Simulation summary

r²SCAN predicts that Li4FeN2 in P-1, #2 has a density-of-states mass of conduction electrons of 3.9 m_0, a Nc at 300 K of 1.9e+20 cm⁻³, an energy offset of the next same-spin conduction band of 0.04 eV, an effective mass (holes) of 4.9 m_0, a mdh* of 4.0 m_0 and a NV (300 K) of 2e+20 cm⁻³. r²SCAN predicts that K3La3PuO8 in R-3m, #166 has a density-of-states mass of conduction electrons of 8.1 m_0, a Nc at 300 K of 5.8e+20 cm⁻³, an energy offset of the next same-spin conduction band of 0.04 eV, a separation between Ec↑ and Ec↓ of 0.95 eV, an effective mass (holes) of 7.5 m_0 and a mdh* of 5.4 m_0. r²SCAN+U+rVV10 gives Rb2GaTiCl6 in C2/m, #12 a density-of-states mass of conduction electrons of 12 m_0, a Nc at 300 K of 1e+21 cm⁻³, an energy offset of the next same-spin conduction band of 0.01 eV, an effective mass (holes) of 23 m_0, a mdh* of 12 m_0 and a NV (300 K) of 1.1e+21 cm⁻³. r²SCAN+U gives PbFe3(CO3)4 in C2, #5 a density-of-states mass of conduction electrons of 5.1 m_0, a Nc at 300 K of 2.9e+20 cm⁻³, an energy offset of the next same-spin conduction band of 0.00 eV, a separation between Ec↑ and Ec↓ of 0.19 eV, an effective mass (holes) of 30 m_0 and a mdh* of 8.7 m_0. r²SCAN gives RbTl2SbO4 in Cm a density-of-states mass of conduction electrons of 0.85 m_0, a Nc at 300 K of 2e+19 cm⁻³, an energy offset of the second conduction band from the first of 1.36 eV, an effective mass (holes) of 2.2 m_0, a mdh* of 2.8 m_0 and a NV (300 K) of 1.2e+20 cm⁻³. r²SCAN gives TcO(SO4) in C2/c, #15 a density-of-states mass of conduction electrons of 6.5 m_0, a Nc at 300 K of 4.2e+20 cm⁻³, an energy offset of the next same-spin conduction band of 0.00 eV, a separation between Ec↑ and Ec↓ of 0.61 eV, an effective mass (holes) of 1.7 m_0 and a mdh* of 3.0 m_0. r²SCAN+rVV10 gives RbScSe2 in P63/mmc a density-of-states mass of conduction electrons of 1.8 m_0, a Nc at 300 K of 6e+19 cm⁻³, an energy offset of the second conduction band from the first of 0.14 eV, an effective mass (holes) of 0.70 m_0, a mdh* of 2.5 m_0 and a NV (300 K) of 1e+20 cm⁻³. r²SCAN gives Nd2ONCl in P3m1, #156 a density-of-states mass of conduction electrons of 0.86 m_0, a Nc at 300 K of 2e+19 cm⁻³, an energy offset of the second conduction band from the first of 1.69 eV, an effective mass (holes) of 4.2 m_0, a mdh* of 16 m_0 and a NV (300 K) of 1.7e+21 cm⁻³.